At the r2SCAN molecular dynamics level, one impact of a neutral 15 eV Ar atom on Si(100)-(2×1), with one Br on each dimer atom (incident along the normal, on a line that passes 0.93 Å from Br 2.1 Å above the top and 0.70 Å from Si at the top, slab at 0 K, depths below the host's highest atom, negative above it) (remark: one trajectory, not a mean) shows a projectile kinetic energy at 51 fs of 5.82 eV, a projectile kinetic energy at 63.3 fs of 5.61 eV, a projectile kinetic energy at 76 fs of 4.83 eV, a projectile kinetic energy at 90.4 fs of 2.91 eV, a projectile kinetic energy at 123.4 fs of 3.69 eV and a projectile kinetic energy at 138.4 fs of 3.72 eV.
According to r2SCAN molecular dynamics, one impact of a neutral 25 eV Ar atom on HfO2(-111) (monoclinic, fluorinated, 18.3 F/nm²) (incident along the normal, aimed at a point 0.1 Å from the highest Hf atom, on a line that passes 0.54 Å from F 1.8 Å above the top and 0.10 Å from Hf at the top, slab at 0 K, depths below the host's highest atom, negative above it) (remark: one trajectory, not a mean) has a projectile kinetic energy at 43.4 fs of 3.79 eV, a projectile kinetic energy at 61.1 fs of 2.10 eV, a projectile kinetic energy at 99.3 fs of 2.68 eV, a projectile kinetic energy at 117.3 fs of 3.33 eV, a projectile kinetic energy at 132.3 fs of 3.46 eV and a projectile kinetic energy at 162.3 fs of 3.52 eV.
At the r2SCAN molecular dynamics level, one impact of a neutral 8 eV He atom on pristine W(100) (normally incident, aimed 1.18 Å from one top-layer W atom and 1.79 Å from another, substrate temperature 0 K, depths relative to the highest substrate atom, negative above it) (remark: one trajectory, not a mean) shows a projectile kinetic energy at 25.3 fs of 4.14 eV, a projectile kinetic energy at 33.9 fs of 4.18 eV, a projectile kinetic energy at 38.1 fs of 6.46 eV, a projectile kinetic energy at 41.7 fs of 7.16 eV and a projectile kinetic energy at 48.7 fs of 7.35 eV.
According to r2SCAN molecular dynamics, one impact of a neutral 4 eV Xe atom on pristine Pt(111) (angle to normal: 45°, impact parameters: 1.37 Å and 0.74 Å (two top-layer Pt atoms), slab temperature: 0 K, depth origin: topmost host atom, positive downward) (remark: one trajectory, not a mean) has a projectile kinetic energy at 1.3 fs of 4.06 eV, a projectile kinetic energy at 27.2 fs of 4.09 eV, a projectile kinetic energy at 53.7 fs of 4.11 eV, a projectile kinetic energy at 80.2 fs of 4.03 eV, a projectile kinetic energy at 107.3 fs of 3.71 eV and a projectile kinetic energy at 136.3 fs of 2.38 eV.
According to r2SCAN molecular dynamics, one impact of a neutral 15 eV Ar atom on rearranged form of amorphous SiO2 with F (incident along the normal, aimed at a point 0.1 Å from the middle of the widest gap between the top atoms, on a line that passes 1.84 Å from F 0.5 Å below the top and 1.56 Å from O 1.2 Å below the top, slab at 0 K, depths below the host's highest atom, negative above it) (remark: the total energy wasn't well conserved; one trajectory, not a mean; a learned potential made the glass) has a projectile kinetic energy at 1.3 fs of 15.02 eV, a projectile kinetic energy at 8.9 fs of 14.94 eV, a projectile kinetic energy at 16.6 fs of 14.23 eV, a projectile kinetic energy at 24.7 fs of 11.89 eV, a projectile kinetic energy at 33.7 fs of 9.55 eV and a projectile kinetic energy at 43.4 fs of 9.52 eV.
According to r2SCAN molecular dynamics, one impact of a neutral 42 eV Ar atom on (0001)-oriented graphite (incident along the normal, aimed at a point 0.1 Å from the highest C atom, on a line that passes 0.10 Å from C at the top and 1.36 Å from C at the top, slab at 0 K, depths below the host's highest atom, negative above it) (remark: one trajectory, not a mean) has a projectile kinetic energy at 59 fs of 0.80 eV, a projectile kinetic energy at 74.6 fs of 7.57 eV, a projectile kinetic energy at 84.2 fs of 8.98 eV and a projectile kinetic energy at 94.1 fs of 9.10 eV.